Simulation summary

According to PET-MAD-S 1.6 (machine-learned potential), ZnLiSH (space group R-3m) (remark: without LO-TO splitting) has a highest-frequency Γ mode without LO–TO splitting of 1688 cm⁻¹.

According to DFT (PBEsol), Cu2Co2NiTa (space group Imm2) has a volume per atom of 11.8 Å³/atom.

According to PET-OMat-S (machine-learned potential), barium thiosilicate (Ba2SiS4) (space group P21/m) has a K_0 of 26 GPa.

At the DFT (PBEsol) level, W2P (space group I4/mcm) shows a mean density of states in a window of roughly ±0.2 eV centred on E_F of 0.625 states/eV per atom.

According to PET-OMat-S (machine-learned potential), VCsS2 (space group C2/c) has a frequency of the lowest Γ-point optical mode (negative values denote imaginary frequencies) of 37.38 cm⁻¹.

At the HSE06 hybrid DFT level, CdPd (space group Pnma) shows a frequency of the lowest Γ-point optical mode (negative values denote imaginary frequencies) of 61.71 cm⁻¹.

At the HSE06 hybrid DFT level, AuIrTi4 (space group P4/mmm) shows a computed band gap of 0.00 eV.

According to DFT (PBEsol), ZnC4H4Se4 (space group C2) has an electron effective mass of 1.39 m₀.

According to DFT (PBEsol), Mg4CsP3 (space group P4/mmm) has a computed band gap of 1.27 eV.

According to LMBJ, SnBePAs (space group I212121) has a computed lowest direct bandgap of 1.458 eV.

According to DFT-LDA, Zn3CdSeTe3 (space group R3m) (remark: doubtful: it includes the strain energy of another functional's geometry) has a ΔH_f of -0.40 eV per atom.

According to r²SCAN+rVV10, Sb2S2Te (space group R3m) has an a of 4.027 Å, a c-axis lattice parameter of 28.70 Å, a ρ of 5.381 g/cm3 and a mean distance to the closest neighbouring atom of 2.828 Å.